DFT results

| Compound | Space group | Functional | Result |
|---|---|---|---|
| GaMnCuS4 | P4_122 | r²SCAN | electric field gradient V_zz at Cu 1.32 ×10²¹ V/m²; (V_xx − V_yy)/V_zz at the Cu site 0.77; absolute value of eQV_zz/h at the copper nucleus 7.00 MHz; frequency of the uppermost Cu NQR line 3.83 MHz; electric field gradient V_zz at Mn -0.47 ×10²¹ V/m²; (V_xx − V_yy)/V_zz at the Mn site 0.56 |
| GaRhNiFe | F-43m | r2SCAN + SOC | m_orb(Fe) for M ∥ a 0.046 Bohr magnetons; m_orb(Ni) for M ∥ a 0.037 Bohr magnetons; m_orb(Rh) for M ∥ a 0.025 Bohr magnetons |
| AlCu2Y | P6_3/mmc | r²SCAN | shortest Cu–Al bond length 2.54 Å; shortest Y–Cu bond length 2.82 Å |
| Sr3Cu2RhO9 | P-3m1 | r²SCAN | band gap pressure coefficient 18.2 meV/GPa; calculated derivative of the band gap with respect to ln V -2.79 eV; volume scaling exponent of the magnetic moment 0.16; incompressibility K 153 GPa |